Crystal  System  Functional  Remark  Result
zinc-blende GaAs  Cu-Ga pair (Cu_Ga–Ga_As), most stable configuration of each charge state  DFT-HSE06  the spin is unsure; it may have changed its form  transition level above the valence band top at -2% biaxial strain in the (001) plane in the most favourable orientation (0/-1) 0.370 eV
interstitial oxygen impurity just beneath the (100) face of tungsten  energetically most favourable site 2.15–4.3 Å into the slab, at 1.2 O atoms per square nanometre  BEEF-vdW on rescaled rev-vdW-DF2 geometries  the same calculation in rev-vdW-DF2 missed its lab check on pure metals  absorption energy (O taken from gaseous H2O minus H2, negative if exothermic) 3.04 eV; energy relative to O on the surface 4.79 eV
baddeleyite-type HfO2  S-vacancy pair (S_O–V_O), O sites: CN = 3 to Hf, d_avg = 2.08 Å, and CN = 3 to Hf, d_avg = 2.08 Å, M = 0 μB (q = +2), 1 μB (q = +1), metastable at q = +1  HISS  it has rearranged away from the named sites; the host also self-traps holes; such values missed their lab check  vertical emission energy if radiative (hole capture at charge +1) 3.72 eV; vertical photoionization energy (hole release from charge +2) 6.08 eV
the gas-phase ligand exchange TiBr4 + TiCl4 → TiBr3Cl + TiBrCl3  -  PBE0-D3(BJ)//ωB97X-D3(BJ)  not checked against measurements  reaction enthalpy at 298 K 0.2 kJ/mol